Crystal & Space group & Theory & Result \\
\hline
K2Ba3I8 & C2/m, No. 12 & r2SCAN+rVV10 & avg. Bader charge (K) 0.86 e; avg. Bader charge (Ba) 1.50 e; avg. Bader charge (I) -0.78 e \\
CaY3Ti4O12 & P1, No. 1 & r2SCAN+U & avg. Bader charge (Ca) 1.59 e; avg. Bader charge (Y) 2.23 e; avg. Bader charge (Ti) 2.12 e; avg. Bader charge (O) -1.40 e \\